* Mg9LaSc2 in C2/m, Ti substituting for Sc, 1 in 6: DFT-PBEsol near-Fermi-level density of states (DOS, window half-width ≈ 0.4 eV) 0.876 states/eV per atom, spin polarisation of the electronic states near the Fermi level 3.68 %, net spin magnetization integrated over the cell 3.313 μ_B, maximum spin magnetic moment on a single atom 1.693 μ_B
* TiWCo$_4$Ni$_2$ in #25: DFT-PBEsol near-Fermi-level density of states (DOS, window half-width ≈ 0.4 eV) 0.836 states/eV per atom, spin polarisation of the electronic states near the Fermi level -19.33 %, maximum spin magnetic moment on a single atom 0.473 μ_B
* PdSn$_6$Bi$_2$ in #157, neutral missing Sn atom (v$_\text{Sn}$) (2-fold site), calculated in a cell of 27 atoms: DFT-PBEsol near-Fermi-level density of states (DOS, window half-width ≈ 0.4 eV) 0.487 states/eV per atom
* Ba2Pt5Au5 in Pmmm: DFT-PBEsol near-Fermi-level density of states (DOS, window half-width ≈ 0.4 eV) 0.473 states/eV per atom
* Mg$_7$Y$_3$Ru in #194, substitutional Ni on the Ru site (Ni$_\text{Ru}$), 1 in every 4 substituted: vdW-DF2 near-Fermi-level density of states (DOS, window half-width ≈ 0.4 eV) 0.717 states/eV per atom
* cobalt in #225, substitutional Hf dopant (Hf$_\text{Co}$), with 3.7% hafnium: LDA (VWN) near-Fermi-level density of states (DOS, window half-width ≈ 0.4 eV) 1.234 states/eV per atom, spin polarisation of the electronic states near the Fermi level -58.39 %, net spin magnetization integrated over the cell 39.23 μ_B, maximum spin magnetic moment on a single atom 1.673 μ_B
* NbRh3 in Pm-3m: r2SCAN+D3(BJ)-ATM near-Fermi-level density of states (DOS, window half-width ≈ 0.4 eV) 0.574 states/eV per atom
* Sn$_4$Si$_2$Ge$_5$N in #38, pair in the far arrangement: BEEF-vdW near-Fermi-level density of states (DOS, window half-width ≈ 0.4 eV) 0.176 states/eV per atom
* HfRh$_4$Zn$_2$Ga in #123, neutral Hf antisite on the Rh site (Hf$_\text{Rh}$), calculated in a cell of 32 atoms: r2SCAN+SOC near-Fermi-level density of states (DOS, window half-width ≈ 0.4 eV) 0.275 states/eV per atom
* CuGaSn$_2$O$_6$ in #146: TM (remark: doubtful: the average over energy may be far from the value at the Fermi level itself, and can even change the other way) near-Fermi-level density of states (DOS, window half-width ≈ 0.4 eV) 0.617 states/eV per atom
* CaPd$_4$Ga$_2$Al in #166, neutral missing Pd atom (v$_\text{Pd}$) (14-fold site), calculated in a cell of 32 atoms: r2SCAN+rVV10+SOC near-Fermi-level density of states (DOS, window half-width ≈ 0.4 eV) 0.341 states/eV per atom
* PdV$_2$S$_2$Se$_4$ in #12, neutral Pd antisite on the S site (Pd$_\text{S}$), calculated in a cell of 27 atoms: rVV10 near-Fermi-level density of states (DOS, window half-width ≈ 0.4 eV) 0.383 states/eV per atom
* Fe$_7$PtNi$_6$ in #123, substitutional Mn on the Fe site (Mn$_\text{Fe}$) (site 1 of 4), with 14.3% manganese: SCAN+rVV10 near-Fermi-level density of states (DOS, window half-width ≈ 0.4 eV) 0.627 states/eV per atom, spin polarisation of the electronic states near the Fermi level -46.81 %, net spin magnetization integrated over the cell 24.84 μ_B, maximum spin magnetic moment on a single atom 3.492 μ_B
* UOs$_2$Si$_2$ in #12, neutral missing Si atom (v$_\text{Si}$), calculated in a cell of 30 atoms: DFT-HSE06 near-Fermi-level density of states (DOS, window half-width ≈ 0.4 eV) 0.417 states/eV per atom, spin polarisation of the electronic states near the Fermi level 3.74 %, net spin magnetization integrated over the cell 0.577 μ_B, maximum spin magnetic moment on a single atom 2.025 μ_B
* yttrium manganese germanide YMn₂Ge₂ in I4/mmm, #139: mBEEF near-Fermi-level density of states (DOS, window half-width ≈ 0.4 eV) 0.549 states/eV per atom, spin polarisation of the electronic states near the Fermi level -44.31 %, maximum spin magnetic moment on a single atom 3.759 μ_B; vs measured: ordered moment = 2.95 μB (for Mn)
* Ti$_2$Rh$_9$Cu in #123: r2SCAN+rVV10 near-Fermi-level density of states (DOS, window half-width ≈ 0.4 eV) 0.874 states/eV per atom
* FePd$_4$Co$_2$Pt$_2$ in #12: DFT-r2SCAN near-Fermi-level density of states (DOS, window half-width ≈ 0.4 eV) 0.731 states/eV per atom, spin polarisation of the electronic states near the Fermi level -55.07 %, maximum spin magnetic moment on a single atom 3.362 μ_B
* La$_9$In$_3$C$_2$ in #164: vdW-DF-cx near-Fermi-level density of states (DOS, window half-width ≈ 0.4 eV) 0.866 states/eV per atom
* TiCu$_2$Ge in #123: optB86b-vdW near-Fermi-level density of states (DOS, window half-width ≈ 0.4 eV) 0.586 states/eV per atom
* YbNiAl in #157: DFT-HSE06 near-Fermi-level density of states (DOS, window half-width ≈ 0.4 eV) 0.531 states/eV per atom
* Ca$_2$SnBi$_4$ in #139: SOGGA near-Fermi-level density of states (DOS, window half-width ≈ 0.4 eV) 0.483 states/eV per atom
* Fe3NiSi4 in R3, neutral Ni vacancy, 32-atom cell: DFT (LDA) near-Fermi-level density of states (DOS, window half-width ≈ 0.4 eV) 0.601 states/eV per atom, spin polarisation of the electronic states near the Fermi level -34.17 %, net spin magnetization integrated over the cell 7.887 μ_B, maximum spin magnetic moment on a single atom 1.267 μ_B
* Ba2AgZn3In4 in C222, Cd substituting for In (site 2 of 3), 1 in 12: HISS near-Fermi-level density of states (DOS, window half-width ≈ 0.4 eV) 0.449 states/eV per atom
* Ir$_2$Rh$_9$Pt in #123, substitutional Au on the Pt site (Au$_\text{Pt}$), 1 in every 4 substituted: DFT-HSE06 near-Fermi-level density of states (DOS, window half-width ≈ 0.4 eV) 0.917 states/eV per atom
* Ca2Pd3AgAs4 in P-4m2, Cd substituting for Ag, 1 in 4: r2SCAN+SOC near-Fermi-level density of states (DOS, window half-width ≈ 0.4 eV) 0.332 states/eV per atom
* WMo$_2$SnS$_8$ in #156, neutral missing S atom (v$_\text{S}$) (site 2 of 8), calculated in a cell of 36 atoms: r2SCAN+rVV10 near-Fermi-level density of states (DOS, window half-width ≈ 0.4 eV) 0.138 states/eV per atom
* Mg2LaInSi in I4mm, Zn substituting for Mg, 1 in 10: DFT-HSE06 near-Fermi-level density of states (DOS, window half-width ≈ 0.4 eV) 0.373 states/eV per atom
* hexagonal hafnium diboride, neutral B interstitial (B$_\text{i}$), calculated in a cell of 24 atoms: SCAN near-Fermi-level density of states (DOS, window half-width ≈ 0.4 eV) 0.138 states/eV per atom
* RhNiP in #157: DFT-HSE06 near-Fermi-level density of states (DOS, window half-width ≈ 0.4 eV) 0.284 states/eV per atom
* Pt$_5$Ag$_3$ in #8: GAM near-Fermi-level density of states (DOS, window half-width ≈ 0.4 eV) 0.773 states/eV per atom
* SrPdNiZn in R3m, neutral Zn-on-Pd antisite, 32-atom cell: optPBE-vdW near-Fermi-level density of states (DOS, window half-width ≈ 0.4 eV) 0.514 states/eV per atom
* YFe$_6$Si$_6$ in #191, substitutional Ga on the Si site (Ga$_\text{Si}$) (site 2 of 3), 1 in every 18 substituted: DFT-PBEsol near-Fermi-level density of states (DOS, window half-width ≈ 0.4 eV) 0.775 states/eV per atom, spin polarisation of the electronic states near the Fermi level -47.95 %, net spin magnetization integrated over the cell 20.48 μ_B, maximum spin magnetic moment on a single atom 1.280 μ_B